Simulation summary

non-crystalline silicon oxycarbide containing 9 atom % C but no H (simulation cell Si42C10O64), one Cl2 molecule, at one supercell's bottleneck, ringed by 12 Si, 2 C and 10 O atoms and centred 2.88 Å from the nearest atom of the empty host, with a closest Cl–O contact of 2.93 Å by rev-vdW-DF2 on r2SCAN+rVV10 geometries (remark: not checked against measurements; the glass is a bond-switching model; for the intact gas, which may also react with the glass; the top is approximate, as no saddle converged) => E_a for permeation (highest transition state on the easiest route through the glass vs. the free gas) -0.09 eV, activation energy for diffusion, from the most stable site to the top of the easiest path through the glass 0.47 eV
porous methylated silica glass (SiCOH) containing two CH3 groups per three Si (modeled by Si27C18O45H54), one CH4 molecule, bottleneck geometry for a single cell: centre to nearest atom of the empty glass 2.71 Å, shortest guest–glass separation H···H 2.41 Å by r2SCAN on r2SCAN+rVV10 geometries (remark: not checked against measurements; the glass is a bond-switching model; the gas only turns or shifts at the saddle; one of the path's saddles is unconfirmed, so the barrier may be too low; a lower path may be missing) => E_a for permeation (highest transition state on the easiest route through the glass vs. the free gas) 0.00 eV, activation energy for diffusion, from the most stable site to the top of the easiest path through the glass 0.08 eV
amorphous SiBCN network in which 8% of the atoms are hydrogen (simulation cell Si28B24N54C8H10), one Kr atom, at the bottleneck of one simulation cell, in a ring of 5 Si, 4 B, 1 C and 8 N atoms, centered 1.68 Å from the nearest atom of the unperturbed glass, shortest contact Kr–H 1.94 Å by rev-vdW-DF2 on r2SCAN+rVV10 geometries (remark: not checked against measurements; the glass is a bond-switching model) => E_a for permeation (highest transition state on the easiest route through the glass vs. the free gas) 1.22 eV, activation energy for diffusion, from the most stable site to the top of the easiest path through the glass 1.50 eV
amorphous SiO2 of low density, one HCl molecule, at one cell's bottleneck, in a ring of 10 Si and 10 O atoms, centred 2.72 Å from the nearest atom of the undisturbed glass, closest contact H to O 2.35 Å by r2SCAN on r2SCAN+rVV10 geometries (remark: not checked against measurements; the glass is a bond-switching model) => E_a for permeation (highest transition state on the easiest route through the glass vs. the free gas) 0.08 eV, activation energy for diffusion, from the most stable site to the top of the easiest path through the glass 0.28 eV
phosphosilicate glass with one P to eight Si (modelled as Si32P4O74), one Xe atom, at one cell's bottleneck, in a ring of 9 Si, 1 P and 10 O atoms, centred 2.21 Å from the nearest atom of the undisturbed glass, closest contact Xe to O 2.89 Å by r2SCAN on r2SCAN+rVV10 geometries (remark: not checked against measurements; the glass is a bond-switching model) => E_a for permeation (highest transition state on the easiest route through the glass vs. the free gas) 2.73 eV, activation energy for diffusion, from the most stable site to the top of the easiest path through the glass 2.03 eV
hydrogenated amorphous SiCN with 21 atomic percent hydrogen (simulated as Si46N32C26H28), one NH3 molecule, bottleneck of one supercell, Si7C5N2 ring, centered 1.05 Å from the nearest atom of the pristine host, shortest guest–host distance 1.61 Å for H···H by rev-vdW-DF2 on r2SCAN+rVV10 geometries (remark: not checked against measurements; the glass is a bond-switching model; for the intact gas, which may also react with the glass; one of the path's saddles is unconfirmed, so the barrier may be too low; a lower path may be missing) => E_a for permeation (highest transition state on the easiest route through the glass vs. the free gas) 2.55 eV, activation energy for diffusion, from the most stable site to the top of the easiest path through the glass 2.82 eV
amorphous SiO2 with one OH group to six Si (modelled as Si36O75H6), one HF molecule, at one cell's bottleneck, in a ring of 9 Si and 9 O atoms, centred 2.17 Å from the nearest atom of the undisturbed glass, closest contact H to O 1.73 Å by r2SCAN+rVV10 (remark: not checked against measurements; the glass is a bond-switching model) => E_a for permeation (highest transition state on the easiest route through the glass vs. the free gas) -0.15 eV, activation energy for diffusion, from the most stable site to the top of the easiest path through the glass 0.59 eV, change in the permeation barrier due to zero-point motion 0.07 eV
hydrogenated amorphous SiCN with 39 atomic percent hydrogen (simulated as Si36N22C28H54), one Ne atom, at the bottleneck of one simulation cell, centered 2 Å from the nearest atom of the unperturbed glass, shortest guest–host contact Ne···H 2.13 Å by PBE0-D3(BJ) on r2SCAN+rVV10 geometries (remark: not checked against measurements; the glass is a bond-switching model) => E_a for permeation (highest transition state on the easiest route through the glass vs. the free gas) 0.15 eV, activation energy for diffusion, from the most stable site to the top of the easiest path through the glass 0.22 eV
hydrogenated amorphous carbon (a-C:H) with 36% H (modelled as C96H54), one HCl molecule, at one cell's bottleneck, in a ring of 24 C atoms, centred 1.65 Å from the nearest atom of the undisturbed glass, closest contact H to C 1.62 Å by PBE0-D3(BJ) on r2SCAN+rVV10 geometries (remark: not checked against measurements; the glass is a bond-switching model; for the intact gas, which may also react with the glass; a lower path may be missing) => E_a for permeation (highest transition state on the easiest route through the glass vs. the free gas) 1.59 eV, activation energy for diffusion, from the most stable site to the top of the easiest path through the glass 2.16 eV
B- and P-doped silica glass with B:P:Si = 3:2:14 (simulated as Si28B6P4O75), one H2O molecule by rev-vdW-DF2 on r2SCAN+rVV10 geometries (remark: not checked against measurements; the glass is a bond-switching model; in some cells a lower path may be missing) => activation energy for permeation, from the gas phase to the top of the easiest path through the glass (median of 5 cells) 0.11 eV, median diffusion activation energy E_D (5 cells, maximum along the most favourable pathway through the glass, measured from the most stable site) 0.87 eV
amorphous SiOCN with 11% H (modelled as Si40O40N18C10H14), one CH4 molecule by r2SCAN+rVV10 (remark: not checked against measurements; the glass is a bond-switching model) => activation energy for permeation, from the gas phase to the top of the easiest path through the glass (median of 5 cells) 1.24 eV, E_perm incl. ZPE (top of easiest path through the glass vs. free gas, median of 5 cells) 1.38 eV, median diffusion activation energy E_D (5 cells, maximum along the most favourable pathway through the glass, measured from the most stable site) 1.62 eV, zero-point-corrected migration barrier (maximum along the most favorable pathway through the glass, referenced to the deepest site, median of 5 simulation cells) 1.71 eV
amorphous organosilicate dielectric (SiCOH) averaging 0.33 methyl groups per silicon atom (simulated as Si30C10O55H30), one CO2 molecule, at the bottleneck of one simulation cell, centered 2.36 Å from the nearest atom of the unperturbed glass, shortest guest–host contact O···H 2.35 Å by r2SCAN on r2SCAN+rVV10 geometries (remark: not checked against measurements; the glass is a bond-switching model; one of the path's saddles is unconfirmed, so the barrier may be too low) => E_a for permeation (highest transition state on the easiest route through the glass vs. the free gas) 0.73 eV, activation energy for diffusion, from the most stable site to the top of the easiest path through the glass 0.89 eV
amorphous Si36F8O68 representing fluorosilicate glass (SiOF) with 7 at.% F, one HCl molecule, one amorphous cell, at its Si11O11 ring bottleneck, nearest atom 1.74 Å from the center in the gas-free matrix, minimum penetrant–matrix distance H–O 1.82 Å by r2SCAN on r2SCAN+rVV10 geometries (remark: not checked against measurements; the glass is a bond-switching model) => E_a for permeation (highest transition state on the easiest route through the glass vs. the free gas) 1.28 eV, activation energy for diffusion, from the most stable site to the top of the easiest path through the glass 1.44 eV
Al2SiO5 with an amorphous structure, one He atom, at one supercell's bottleneck, ringed by 4 Al, 2 Si and 6 O atoms and centred 1.73 Å from the nearest atom of the empty host, with a closest He–O contact of 2.11 Å by PBE0-D3(BJ) on r2SCAN+rVV10 geometries (remark: not checked against measurements; a learned potential made the glass) => E_a for permeation (highest transition state on the easiest route through the glass vs. the free gas) 0.92 eV, activation energy for diffusion, from the most stable site to the top of the easiest path through the glass 0.93 eV
Si4O5N2 with an amorphous structure, one Kr atom, at one supercell's bottleneck, ringed by 7 Si, 3 N and 4 O atoms and centred 2.1 Å from the nearest atom of the empty host, with a closest Kr–O contact of 2.56 Å by rev-vdW-DF2 on r2SCAN+rVV10 geometries (remark: not checked against measurements; a learned potential made the glass) => E_a for permeation (highest transition state on the easiest route through the glass vs. the free gas) 3.43 eV, activation energy for diffusion, from the most stable site to the top of the easiest path through the glass 3.20 eV
hydrogenated silicon nitride glass (SiN:H, H atomic fraction 20%) represented by Si44N62H26, one NO molecule, passing through one cell's bottleneck ring (8 Si, 8 N), centered 1.18 Å from the nearest glass atom before insertion, nearest contact N···N = 1.94 Å by rev-vdW-DF2 on r2SCAN+rVV10 geometries (remark: not checked against measurements; the glass is a bond-switching model; the search can miss sites where the gas takes an electron or reacts; for the intact gas, which may also react with the glass; the gas is partly an ion, which semilocal DFT favours) => E_a for permeation (highest transition state on the easiest route through the glass vs. the free gas) 1.35 eV, activation energy for diffusion, from the most stable site to the top of the easiest path through the glass 1.44 eV
methylated silica glass (SiCOH) with equal numbers of methyl groups and Si atoms (simulation cell Si22C22O33H66), one HF molecule, bottleneck geometry for a single cell: centre to nearest atom of the empty glass 1.89 Å, shortest guest–glass separation H···H 2.02 Å by PBE0-D3(BJ) on r2SCAN+rVV10 geometries (remark: not checked against measurements; the glass is a bond-switching model; a lower path may be missing; the top is approximate, as no saddle converged) => E_a for permeation (highest transition state on the easiest route through the glass vs. the free gas) -0.10 eV, activation energy for diffusion, from the most stable site to the top of the easiest path through the glass 0.39 eV
organosilicate glass (SiCOH) with CH2 as a quarter of its bridges (modelled as Si32C16O48H32), one CO2 molecule, at one cell's bottleneck, in a ring of 8 Si, 2 C and 6 O atoms, centred 1.58 Å from the nearest atom of the undisturbed glass, closest contact O to H 2.32 Å by PBE0-D3(BJ) on r2SCAN+rVV10 geometries (remark: not checked against measurements; the glass is a bond-switching model) => E_a for permeation (highest transition state on the easiest route through the glass vs. the free gas) 0.45 eV, activation energy for diffusion, from the most stable site to the top of the easiest path through the glass 0.85 eV